## CaIrSi3 in I4mm
r2SCAN+rVV10 results
net moment: 0.00 μB/atom

## Pb2GeF6 in P31m
DFT (r2SCAN) results
net moment: 0.00 μB/atom

## ReTc3 in Pm-3m
DFT (r2SCAN) results
net moment: 0.00 μB/atom

## CsSe4TaTl2 in I-42m
r2SCAN+rVV10 results
net moment: 0.00 μB/atom

## O2Rb3S2V in Fmm2
r2SCAN+rVV10 results
net moment: 0.00 μB/atom

## Cl2MoNbZr2 in P4mm
vdW-DF3-opt2 results
net moment: 0.00 μB/atom

## Ag2PbSe4Sr in I222
r2SCAN+rVV10 results
net moment: 0.00 μB/atom

## AlBeSiTa in I-4m2
DFT (r2SCAN) results
net moment: 0.00 μB/atom

## CMg2O3Ti2 in R-3m
DFT (r2SCAN) results
net moment: 0.00 μB/atom

## L10 PdZn in P4/mmm
r2SCAN+rVV10 results
net moment: 0.00 μB/atom

## Ba3Nb16O23 in Cmmm
DFT (r2SCAN) results
net moment: 0.00 μB/atom

## BiCs2F5 in P4/mmm
r2SCAN+rVV10 results
net moment: 0.00 μB/atom

## BeNbO4Rb in P2_1
DFT (r2SCAN) results
net moment: 0.00 μB/atom

## HgNbO3 in C2/m
r2SCAN+D4 results
net moment: 0.00 μB/atom

## AgGe2As3 in Cmc21
r2SCAN+D4 results
net moment: 0.00 μB/atom

## elpasolite CoF6K2Na
r2SCAN+rVV10 results
net moment: 0.00 μB/atom

## O2SbY2 in I4/mmm
r2SCAN+rVV10 results
net moment: 0.00 μB/atom

## Rb2CdTiO4 in I-4
DFT (r2SCAN) results
net moment: 0.00 μB/atom

## scandium(III) bromide (ScBr3) in C2/m
r2SCAN+D4 results
net moment: 0.00 μB/atom

## NiSi2Th in Cmcm
DFT (r2SCAN) results
net moment: 0.00 μB/atom

## P2RuSi2 in Cc
DFT (r2SCAN) results
net moment: 0.00 μB/atom

## NSeZr in P-3m1
r2SCAN+rVV10 results
net moment: 0.00 μB/atom

## InSnF3 in R3m
DFT (r2SCAN) results
net moment: 0.00 μB/atom

## PPd5Sn in P4/mmm
DFT (r2SCAN) results
net moment: 0.00 μB/atom